Computed values

SiH4* → SiH3* + H* on Mo(321) precovered with 10.8 F/nm², surface cell area 1.11 nm² by RPBE//rev-vdW-DF2 (remark: the saddle has no imaginary mode on a rigid slab; the layer rearranges into a higher form than its reference, and a lower one may exist; the clean surface's value is doubtful) => transition-state energy relative to that on the clean surface, both referenced to the gas phase 1.83 eV